First-principles data

## orthorhombic Cm3AsS2 (Immm)
r2SCAN meta-GGA results
total moment μ_tot: 0.00 μB per formula unit

## tetragonal HfIr12Sc3 (P4/mmm)
r2SCAN meta-GGA results
wavelength of the reflectance dip: 440 nm
reflectivity at the dip wavelength: 42 %

## tetragonal AlInTe4Zn (I-4)
r2SCAN+rVV10 results
theoretical direct band gap with SOC: 1.53 eV

## C12H8Cl2N2 (P21/c)
HSE06 hybrid DFT results
theoretical lowest direct bandgap: 2.98 eV
bandgap calculated with spin–orbit coupling (SOC): 2.98 eV

## MgHf2Sn (P4/mmm)
r2SCAN meta-GGA results
stiffness matrix element C11: 145 GPa
stiffness matrix element C12: 80.7 GPa
stiffness matrix element C13: 71.0 GPa
stiffness matrix element C33: 142 GPa
stiffness matrix element C44: 81.5 GPa
stiffness matrix element C66: 67.8 GPa

## TlCrF4 (C2/c)
r2SCAN+U results
stiffness matrix element C44: 54.5 GPa
stiffness matrix element C55: 15.2 GPa
stiffness matrix element C66: 25.9 GPa
stiffness matrix element C15: 15.4 GPa
stiffness matrix element C25: -5.6 GPa
stiffness matrix element C35: -9.4 GPa

## rhombohedral Cu15La2Zn2 (R-3m)
r2SCAN meta-GGA results
optical dielectric constant (real part, 633 nm): -12
imaginary relative permittivity (2nk) at 633 nm: 12

## Sc3PSe2 (C2/m)
r2SCAN meta-GGA results
maximum ρλ over the transport axes: 24.1 ×10⁻¹⁶ Ω m²

## orthorhombic ordered Cs0.5Rb0.5AuO (Amm2)
r2SCAN+rVV10 results
density-of-states mass of conduction electrons: 1.5 m₀
conduction-band effective DOS at room temperature: 4.8e+19 per cm³
energy distance from the lowest conduction band to the next: 0.65 eV
hole effective mass: 0.57 m₀
density-of-states mass m_d* for holes: 2.7 m₀
valence band effective density of states N_v at room temperature: 1.1e+20 per cm³

## orthorhombic AgSe3Y4 (Cmmm)
r2SCAN meta-GGA results
plasma frequency ω_p: 3.10 eV
root-mean-square Fermi velocity: 3.71 ×10⁵ m/s
product of resistivity and mean free path: 21.2 ×10⁻¹⁶ Ω m²
ħω_p,min: 2.91 eV
largest principal plasma frequency: 3.38 eV
product of resistivity and electron mean free path along the most favourable axis: 18.7 ×10⁻¹⁶ Ω m²

## tetragonal ordered Hf0.25Zr0.75O2 (I-42m)
r2SCAN shifted to the HSE06 gap results
n(0): 2.14
optical dielectric constant: 4.59
index of refraction n for 589 nm light: 2.18
long-wavelength birefringence: 0.099
birefringence (λ = 589 nm): 0.107
Abbe number: 42

## Zr5Ru3 (P4/mmm)
r2SCAN meta-GGA results
formation energy: -0.52 eV atom⁻¹